Computed values

At the GFN1-xTB (tight binding) level, zinc blende BP (F-43m) (+1% [110] uniaxial strain) shows an elastic strain energy of 1.208 meV/atom and a longitudinal stress in uniaxial tension (+) or compression (−) of 3.202 GPa. At the PET-OMat-S (machine-learned potential) level, double perovskite Sr2AlTaO6 (Fm-3m) (-2.4% [001] uniaxial strain) shows an elastic strain energy of 5.449 meV/atom and a longitudinal stress in uniaxial tension (+) or compression (−) of -6.176 GPa. According to rev-vdW-DF2, Na2GeBr2Cl2 (Cmmm) (+2% [010] uniaxial strain) has an elastic strain energy of 1.125 meV/atom and a longitudinal stress in uniaxial tension (+) or compression (−) of 0.651 GPa. According to rMS-RPBEl, post-perovskite MgGeO3 (Cmcm) (+1% biaxial strain in the (010) plane) has an elastic strain energy of 1.487 meV/atom and an average in-plane stress (σ_xx + σ_yy)/2 (tensile > 0) of 3.852 GPa. At the PET-OMAD-S (machine-learned potential) level, Ga3AlPAs3 (Pmm2) (+3% biaxial strain in the (001) plane, other dimensions held) shows an elastic strain energy of 17.80 meV/atom and an average in-plane stress (σ_xx + σ_yy)/2 (tensile > 0) of 4.034 GPa. At the r2SCAN+D4 level, ZnO (P6_3mc) (under biaxial strain of +1% in the (11-20) plane) shows an elastic strain energy of 1.432 meV/atom and an average in-plane stress (σ_xx + σ_yy)/2 (tensile > 0) of 1.989 GPa. At the DFT (r2SCAN) level, Cs2MgH4 (I4/mmm) (-1.6% [100] uniaxial strain) shows an elastic strain energy of 0.508 meV/atom and a longitudinal stress in uniaxial tension (+) or compression (−) of -0.521 GPa. At the optB86b-vdW level, Mg2Al2S3Te2 (P-3m1) (-2.4% biaxial strain parallel to (0001), zero out-of-plane strain) shows an elastic strain energy of 10.85 meV/atom and an average in-plane stress (σ_xx + σ_yy)/2 (tensile > 0) of -3.113 GPa. At the LDA+U level, Cu2ZnSiSe2Te2 (Fmm2) (-1% uniaxial strain along [001]) shows an elastic strain energy of 0.362 meV/atom and a longitudinal stress in uniaxial tension (+) or compression (−) of -0.491 GPa. According to DFT (r2SCAN), In2PbBr2I2 (C2/m) (under biaxial strain of +1.6% in the (100) plane) has an elastic strain energy of 1.286 meV/atom and an average in-plane stress (σ_xx + σ_yy)/2 (tensile > 0) of 0.330 GPa. At the OFR2 level, Mg2Cd3S3Se2 (R3m) (+3% biaxial strain parallel to (0001), zero out-of-plane strain) shows an elastic strain energy of 15.43 meV/atom and an average in-plane stress (σ_xx + σ_yy)/2 (tensile > 0) of 3.455 GPa. According to DFT (PBEsol), InAl4P4As (R3m) (+2% [1-100] uniaxial strain) has an elastic strain energy of 2.990 meV/atom and a longitudinal stress in uniaxial tension (+) or compression (−) of 2.207 GPa. According to hybrid DFT (HSE06), InAuNiSn (P3m1) (under biaxial strain of +0.75% in the (11-20) plane) (remark: doubtful) has an elastic strain energy of 0.912 meV/atom. According to DFT (PBEsol), Ba5P4 (Cmce) (under biaxial strain of -1.5% in the (001) plane) has an elastic strain energy of 3.606 meV/atom and an average in-plane stress (σ_xx + σ_yy)/2 (tensile > 0) of -1.255 GPa. At the DFT (PBEsol) level, zinc-blende CdTe (F-43m) (+1.5% shear strain between [110] and [001]) shows an elastic strain energy of 0.476 meV/atom and a shearing stress (τ) of 0.296 GPa. According to optPBE-vdW, GaAlB2Sb4 (Pmm2) (under biaxial strain of +3% in the (001) plane) has an elastic strain energy of 14.49 meV/atom and an average in-plane stress (σ_xx + σ_yy)/2 (tensile > 0) of 3.007 GPa. At the optPBE-vdW level, chalcopyrite-type ZnSnSb2 (+3.6% biaxial strain parallel to (001), zero out-of-plane strain) shows an elastic strain energy of 20.88 meV/atom and an average in-plane stress (σ_xx + σ_yy)/2 (tensile > 0) of 2.638 GPa. According to DFT (r2SCAN), Ga2AlBN4 (P-42m) (+2.25% shear, axes [100] and [001]) has an elastic strain energy of 3.027 meV/atom and a shearing stress (τ) of 4.447 GPa. According to DFT (PBEsol), Sc3InN4 (Pmmm) (+2.4% biaxial strain in the (010) plane) has an elastic strain energy of 15.09 meV/atom and an average in-plane stress (σ_xx + σ_yy)/2 (tensile > 0) of 8.320 GPa. At the MACE-MPA-0 (machine-learned potential) level, InGaBAlP4 (Pm) (-3.6% [001] uniaxial strain) shows an elastic strain energy of 9.280 meV/atom and a longitudinal stress in uniaxial tension (+) or compression (−) of -4.049 GPa. According to r2SCAN+SOC, Ag2HgSnS4 (I-42m) (-1% [001] uniaxial strain) has an elastic strain energy of 0.205 meV/atom and a longitudinal stress in uniaxial tension (+) or compression (−) of -0.264 GPa. According to MACE-MPA-0+D3(BJ) (machine-learned potential), CdSnSiO5 (C2/c) (uniaxial [001] strain of -2.4%, laterally clamped) has an elastic strain energy of 4.627 meV/atom and a longitudinal stress in uniaxial tension (+) or compression (−) of -5.116 GPa. According to DFT (PBEsol), SrLaAsS (R3m) (+1.8% shear, axes [11-20] and [0001]) has an elastic strain energy of 1.244 meV/atom and a shearing stress (τ) of 0.794 GPa. According to PET-OMAD-S (machine-learned potential), Cs2BaCaZnSe4 (Cm) (+3% biaxial strain parallel to (010), zero out-of-plane strain) has an elastic strain energy of 6.140 meV/atom and an average in-plane stress (σ_xx + σ_yy)/2 (tensile > 0) of 0.827 GPa. According to rigid-ion Morse (force field), BaCu2O2 (I41/amd) (+2.25% shear strain between [001] and [100]) (remark: doubtful: it relaxed to a cell whose proportions differ from the given one's by over 8%) has an elastic strain energy of 0.380 meV/atom and a shearing stress (τ) of 0.336 GPa. According to DFT (PBEsol), MgCN2 (R-3m) (+2.25% biaxial strain in the (0001) plane) has an elastic strain energy of 5.273 meV/atom and an average in-plane stress (σ_xx + σ_yy)/2 (tensile > 0) of 3.551 GPa. According to GFN1-xTB (tight binding), zinc blende GaN (+2.25% [111] uniaxial strain) has an elastic strain energy of 3.363 meV/atom and a longitudinal stress in uniaxial tension (+) or compression (−) of 3.676 GPa. According to DFT (PBEsol), YScIn2N4 (P2/m) (+2.4% biaxial strain in the (001) plane) has an elastic strain energy of 16.58 meV/atom and an average in-plane stress (σ_xx + σ_yy)/2 (tensile > 0) of 8.694 GPa. At the rMS-RPBEl level, Ba2AlNbO6 (Fm-3m) (+1.2% [111] uniaxial strain) shows an elastic strain energy of 1.552 meV/atom and a longitudinal stress in uniaxial tension (+) or compression (−) of 3.457 GPa. At the DFT (r2SCAN) level, Ca4SSe3 (Cmmm) (under biaxial strain of -2.4% in the (001) plane) shows an elastic strain energy of 10.89 meV/atom and an average in-plane stress (σ_xx + σ_yy)/2 (tensile > 0) of -2.977 GPa. According to DFT (PBEsol), Rb2ZrCl2Br4 (C2/m) (+1% [010] uniaxial strain) has an elastic strain energy of 0.222 meV/atom and a longitudinal stress in uniaxial tension (+) or compression (−) of 0.220 GPa. According to DFT (PBEsol), cubic CdS (F-43m) (under biaxial strain of +2% in the (111) plane) has an elastic strain energy of 5.594 meV/atom and an average in-plane stress (σ_xx + σ_yy)/2 (tensile > 0) of 1.971 GPa.